Calculated properties

DD-PBE0 on HSE06 geometries run on monoclinic HZO (space group Pc, monoclinic), interstitial nitrogen, polar orthorhombic phase, Hf and Zr in alternate (001) planes, charge 0, spin 1/2, about C1 symmetry, nucleus: Zr with 7 O at 2.02 to 2.25 Å and 1 N at 2.89 Å, 2.89 Å from the atom with the most spin (remark: the isotropic part is numerically unsure by about 3 MHz; the isotropic part lacks core polarization) finished: a_iso(⁹¹Zr) = -6.30 MHz
HSE06 run on m-zirconium dioxide, substitutional copper impurity at the zirconium site, charge 0, spin 1/2, about C1 symmetry, nucleus: Zr with 7 O at 2.08 to 2.18 Å, 2.08 Å from the atom with the most spin (remark: hardly checked against measurements for such a metal; the isotropic part is numerically unsure by about 3 MHz; the isotropic part lacks core polarization) finished: a_iso(⁹¹Zr) = 13.8 MHz